Calculated properties

Compound & System & Theory & Remark & Initial-state ΔBE(Zn 1s) vs. the Zn mean in the defect-free film [eV] & Zn 1s binding energy shift without final-state effects, relative to the same atom in the absence of the defect [eV] \\
\hline
am-InGaZnO₄ & Zn atom (bonded to 5 O; 3.51 Å from the defect) at interstitial H (charge -1; as H on metal; nearest metals Ga at 1.6 Å, Zn at 1.8 Å, Zn at 2.9 Å, Ga at 3.1 Å and Zn at 3.5 Å) & r2SCAN meta-GGA & not checked against measurements; a learned potential made the glass; usually not the lowest form at this charge; includes a lasting rearrangement of the glass; without the cell's charged background, about 0.2 eV higher per unit of positive charge; with the core hole its sign may differ & 0.00 & -0.26 \\